{"formula": "Ac3Al5O14Sn", "sg": "#150", "xc": "r²SCAN + spin-orbit coupling", "valence spin splitting [meV]": 38, "valence spin splitting coefficient α [eV Å]": 0.17, "conduction spin splitting [meV]": 0.00}
{"formula": "O7P2Ti", "sg": "#14", "xc": "r²SCAN + spin-orbit coupling", "valence spin splitting [meV]": 0.00, "valence spin splitting coefficient α [eV Å]": 0.00, "conduction spin splitting [meV]": 0.00, "conduction spin splitting coefficient α [eV Å]": 0.00}